the reaction Co(CH2CHCH2)(CO)3* → Co(CO)3* + CH2CHCH2* on Si-terminated CoSi2(111) precovered with 8.1 Cl per nm², 1.49 nm² cell
functional: r2SCAN+rVV10//rev-vdW-DF2
remark: the same calculation in rev-vdW-DF2 missed its lab check on clean surfaces' barriers; the surface itself rearranges; a lower path may have been missed
energy barrier for the surface reaction from the adsorbed initial state: 2.10 eV
transition-state energy relative to the gas-phase reactant: 1.62 eV

reconstructed α-cristobalite SiO2(101) with NH2, after replacing 4.9 NH2 per nm² by F, 1.63 nm² cell
functional: r2SCAN+rVV10
remark: a rebuilt layer, which a real surface needn't reach; from a provisional projection; the surface is metastable, as it has a lower form
initial-state average ICOHP of the back bonds to O left unbroken, for surface Si that gains 1 added F neighbours: -8.98 eV
average Si-O back-bond ICOHP after surface modification (unbroken bonds, surface Si with 1 added F): -9.13 eV

one W adatom at the A step of Ir(111), the step with a square microfacet
functional: GGA-PBEsol
relative energy of the lower-edge step site (terrace = 0): -1.692 eV

W-doped Σ27(115)[1-10] STGB in fcc Cu, one solute atom per 1.00 nm²
functional: r2SCAN meta-GGA
remark: only its sign was checked against measurements
change in ideal work of separation per segregant atom, Rice-Wang thermodynamic model, segregant at its most favourable site on either fracture surface (negative if embrittling): 0.19 eV
areal change in separation energy caused by the solute, for the most favorable site on either fracture surface: 0.03 J/m^2

(2×1) reconstruction of clean Si(001), band of the As-H stretch of AsH2 bonded to Si (the lower in wavenumber of 2 such; one mode per cell) at the reacting site after the step AsH3(g) → AsH2* + H* (at the two atoms of one dimer (bare Si and bare C)), 2.4 nm² cell
functional: rev-vdW-DF2
remark: the product may have lower forms
average length of the stretching bonds: 1.541 Å

bare Ag(111), ordered monolayer of the sulfonic acid C6H6O3S (R-SO3H → RSO3* + ½ H2, R = phenyl), 3.97 molecules per nm², 2 per cell
functional: rev-vdW-DF2
remark: this kind of calculation missed its lab check
monolayer thickness (top atom of the uncoated surface to top atom of the molecules, excluding H): 7.2 Å

a-Ga2O3, Ga atom (bonded to 4 O; 3.60 Å from the defect) at interstitial H (charge -1; as H on metal; nearest metals Ga at 1.6 Å, Ga at 2.5 Å, Ga at 3.0 Å, Ga at 3.2 Å and Ga at 3.3 Å)
functional: r2SCAN meta-GGA
remark: not checked against measurements; a learned potential made the glass; usually not the lowest form at this charge; includes a lasting rearrangement of the glass; without the cell's charged background, about 0.2 eV higher per unit of positive charge; with the core hole its sign may differ
Ga 1s XPS binding energy shift (initial-state approximation) referenced to the mean of all Ga sites in the defect-free film: 0.15 eV
Ga 1s binding energy shift in the initial-state approximation, relative to the same atom without the defect: 0.02 eV

aqueous Si-O scission with F⁻ as the etching species (Si(OSiH3)(OH)2-OSiH3 cluster for SiO2), 4 further explicit waters, etchant at 1 mol/L, associative path
functional: r2SCAN-D4/SMD//B3LYP-D4
remark: this method missed its lab check
maximum Gibbs energy rise from the reactants or any minimum to a later transition state at 25 °C: 50.0 kJ mol⁻¹
log10 of the pseudo-first-order Eyring rate constant per bond in s⁻¹ at 25 °C and 1 mol/L etchant: 4.0

As-vacancy defect close to the Al2O3-on-InAs(001) interface (InAs termination: In), 5.1 Å into the InAs from interface 1, the upper cation-terminated (001) face of InAs against Al2O3, at a site bonded to 4 In
functional: HISS
remark: one site in one model; the same calculation in HSE06 missed its lab check
disproportionation energy U_eff for 2 D^q → D^(q+1) + D^(q−1), q = 0: -0.18 eV
disproportionation energy U_eff for 2 D^q → D^(q+1) + D^(q−1), q = -1: 0.59 eV

isolated Co atom adsorbed at the B-type ledge of Mg(0001) (triangular microfacet geometry)
functional: transition-state theory on PBEsol with r2SCAN+rVV10's prefactor
remark: the same calculation in r2SCAN+rVV10 missed its lab check on barriers; the adatom is metastable, as it's lower once it enters or rearranges the surface
rate constant k(25 °C) per path for descent of the step by hopping: 130 s⁻¹
rate constant k(100 °C) per path for descent of the step by hopping: 16000 s⁻¹
rate constant k(250 °C) per path for descent of the step by hopping: 3.6e+06 s⁻¹
rate constant k(400 °C) per path for descent of the step by hopping: 7.3e+07 s⁻¹

4H-SiC, Si vacancy next to an As atom occupying a Si lattice site, on the hexagonal site of Si and the quasi-cubic site of Si, net spin 3 μB at charge 0 and 2 μB at charge -1, in a metastable form at charge -1
functional: HSE06 + one-dimensional multiphonon theory
remark: the same atoms are lower as another defect; the spin is unsure; other routes probably dominate; such values missed their lab check badly, and real capture can be far faster
direct multiphonon hole capture cross-section at 150 K, charge state -1: 3.6e-23 cm²
direct multiphonon hole capture cross-section at 450 K, charge state -1: 1.3e-22 cm²
direct multiphonon rate coefficient for hole capture at T = 300 K into the defect with initial charge q = -1: 4.3e-16 cm³/s
thermal activation energy of σp near 300 K, hole capture by the defect in charge state -1: 0.04 eV

the aqueous cleavage of the Ge-O bond of GeF3-OSiH3 (a cluster model of SiGe's oxide) by H3PO4, 3 further explicit waters, etchant at 1 mol/L, an alternative to the lowest path found, associative path
functional: LC-ωPBE-D3(BJ)/SMD//B3LYP-D4
remark: this method missed its lab check; rough, as a constrained structure stands in for a saddle
maximum Gibbs energy rise from the reactants or any minimum to a later transition state at 25 °C: 51.9 kJ mol⁻¹

Ge(001)-(2×1) surface terminated with hydrogen except at the reaction site, band of the antisymmetric Ge-H stretch of GeH3 bonded to Ge (4 modes per cell) at the reacting site after the step Ge2H6(g) → GeH3* + GeH3* (at the two atoms of one dimer (bare Ge and bare Ge)), 2.6 nm² cell
functional: GGA-PBEsol
remark: the product may have lower forms
average length of the stretching bonds: 1.537 Å

reaction Mo(Cp)* → Mo* + (Cp)* on Si-terminated Mo5Si3(110)
functional: RPBE//rev-vdW-DF2
remark: the saddle has no imaginary mode on a rigid slab; a much lower path may exist
energy barrier for the surface reaction from the adsorbed initial state: 3.37 eV

polar orthorhombic (Pca21) ZrO2 with Al on 6.25% of the cation sites and H on 3.12% of the anion sites, stress-free, one quasi-random Zr30Al2O62H2 cell, uniform polarization reversal with the polar and spacer layers swapping roles
functional: DFT-LDA
remark: not checked against measurements
ferroelectric switching energy barrier: 39.7 meV per formula unit
E_reversed − E_initial (dopants fixed in place): 31.5 meV per formula unit
half the switched polarization along c: 49.6 μC cm⁻²

C (space group Fd-3m, no. 227), substitutional B dopant next to a substitutional Al dopant, charge +1, spin 1/2, about Cs symmetry, nucleus: Al with 3 C at 1.80 to 1.84 Å and 1 B at 1.92 Å, part of the defect, 1.84 Å from the atom with the most spin
functional: r2SCAN on HSE06 geometries
remark: probably depends on the cell's size
site spin magnetisation (Voronoi-cell integration): 0.037 electrons

Si2N2O (space group Cmc21, no. 36), N-on-O antisite defect, net spin 2 μB at charge +1 and 1 μB at charge 0, in a metastable form at charge 0
functional: r2SCAN meta-GGA
remark: one charge would lose its carrier to a band; such energies were too low in their lab check
vertical photoluminescence energy for electron capture at charge +1: 5.08 eV
vertical optical ionization energy, hole to the valence band, initial charge state +1: 0.55 eV

Mg at the Ru(0001)/β-Si3N4(0001) coincidence interface, one solute atom per 1.58 nm², matched at 25:3 surface cells, rotated by 30°, Si3N4 strained by 2.6% and 2.6%
functional: GGA-PBEsol
remark: the same calculation in r2SCAN missed its lab check; an idealized interface, with no sites tried inside the Si3N4; the fracture surfaces are metastable; includes a transfer of charge that parted faces wouldn't have
Rice-Wang change in work of separation per solute atom, solute on the Si3N4 fracture surface (negative if embrittling): -0.33 eV

one Mg atom on an otherwise adsorbate-free monoclinic HfO2(-111) slab, unreacted with the surface
functional: r2SCAN+rVV10
remark: this method missed its lab check; rests on an intact structure that is metastable against reacting with the surface
energy required to remove the adatom from the surface to vacuum as a free atom: 0.99 eV

clean (100)-oriented TiN surface, Cl atom (bonded to Si, and to Ti of the surface; one of 2 alike) of intact adsorbed SiCl2, coverage 0.86 per nm²
functional: PBEsol ΔSCF on r2SCAN+rVV10 geometries
remark: not checked against measurements
BE(Cl 2p3/2) + Φ(adsorbate-free surface) − BE(Cl 2p3/2, Cl bonded to Si in SiCl2 gas): -3.37 eV

Si-N bond breaking by H2O, with assistance from H3PO4, in the water-solvated Si(OH)3-N(CH3)SiH3 cluster model of SiCN, 3 further explicit waters, etchant at 1 mol/L, associative path
functional: PBE0-D3(BJ)/SMD//B3LYP-D4
remark: this method missed its lab check; another of the molecules may react from a side branch more easily; ωB97M-V's Si-N barriers are far below those from measured etch rates
maximum Gibbs energy rise from the reactants or any minimum to a later transition state at 25 °C: 33.9 kJ mol⁻¹
log10 of the pseudo-first-order Eyring rate constant per bond in s⁻¹ at 25 °C and 1 mol/L etchant: 6.8

amorphous 2:1:1 indium-gallium-zinc oxide, O atom (neighbours In at 2.10 Å (which has 6 O), In at 2.15 Å (5 O), In at 2.19 Å (4 O), In at 2.25 Å (5 O)), defect-free, quenched sample 7, 1 eV broadening, energy scale calibrated to ZnO's measured peak
functional: r2SCAN with a full core hole
remark: not checked against measurements; a learned potential made the glass
O K-edge absorption cross section at the 1st of 4 peaks: 1.00 Mb
O K-edge XAS intensity at the top of peak 2 of 4 (as a cross section): 0.82 Mb
O K-edge NEXAFS cross section at the 3rd of 4 maxima: 0.37 Mb
cross section at the 4th of 4 maxima in the O K-edge XANES: 0.39 Mb

zircon-type ZrSiO4, H in an interstitial position next to an O vacancy, charge +1, Cs symmetry, local vibrational mode: the 2nd highest of 2, a bend or wag of H across its bond to Si, in a phonon gap
functional: r2SCAN meta-GGA
remark: the H fills the vacancy
KE(defect H)/KE(mode): 0.88
kinetic energy fraction of the mode localized on a Si neighbor at 1.52 Å from the defect H: 0.03
tilt of the defect H atom's oscillation direction away from the c-axis: 90 degrees

clean (-111) face of ZrO2 in the monoclinic phase, O atom (bonded to C and Si, and to Zr of the surface; one of 3 alike) of intact adsorbed Si(OEt)4, coverage 0.75 per nm²
functional: HSE06 ΔSCF on r2SCAN+rVV10 geometries
remark: not checked against measurements
binding-energy shift ΔEb of the O 1s photoelectron line from that of O bound to C and Si in gaseous tetraethyl orthosilicate (TEOS): 0.04 eV